Simulation summary

DFT-r2SCAN run on Al at the (221)[1-10] Σ9 STGB of fcc Cu, substitutional solute on the Cu site, 1.3 atoms nm⁻² (remark: the solute's site lies off the boundary plane) finished: closest Al-Cu approach = 2.50 angstrom, Bader charge of the Al solute = 1.69 e, normal expansion relative to the clean grain boundary = 0.02 angstrom